First-principles data

The B interstitial in zinc-blende Si0.5Ge0.5 (ordered alloy, q = +1) was studied in DFT (r2SCAN) (remark: such values missed their lab check; one k-point can split like atoms by about 0.3 eV), where its average change in germanium 2p binding energy from its perfect-crystal value for 3 atoms 2.2 Å from the defect center (initial-state approximation) equals 0.78 eV, its initial-state ΔBE(Ge 2p) vs. defect-free crystal (single atom at r = 3.2 Å from defect center) equals 0.46 eV and its average change in germanium 2p binding energy from its perfect-crystal value for 3 atoms 3.8 Å from the defect center (initial-state approximation) equals 0.36 eV.
O on Ge's site in diamond-cubic Ge (Fd-3m) (at the measured lattice, charge 0) was studied in DFT (r2SCAN) (remark: such values missed their lab check; one k-point can split like atoms by about 0.3 eV), where its average change in germanium 2p binding energy from its perfect-crystal value for 2 atoms 4.7 Å from the defect center (initial-state approximation) equals -0.15 eV.
F on O's site next to N on O's site in rutile GeO2 (P42/mnm) (charge 0) was studied in DFT (r2SCAN) (remark: such values missed their lab check), where its average change in germanium 2p binding energy from its perfect-crystal value for 2 atoms 1.5 Å from the defect center (initial-state approximation) equals -0.08 eV, its average change in oxygen 1s binding energy from its perfect-crystal value for 4 atoms 2.4 Å from the defect center (initial-state approximation) equals -0.05 eV, its initial-state ΔBE(Ge 2p) vs. defect-free crystal (single atom at r = 3.1 Å from defect center) equals -0.38 eV, its initial-state ΔBE(Ge 2p) vs. defect-free crystal (single atom at r = 3.2 Å from defect center) equals 0.28 eV, its average change in oxygen 1s binding energy from its perfect-crystal value for 4 atoms 3.6 Å from the defect center (initial-state approximation) equals 0.14 eV and its average change in oxygen 1s binding energy from its perfect-crystal value for 4 atoms 3.7 Å from the defect center (initial-state approximation) equals -0.16 eV.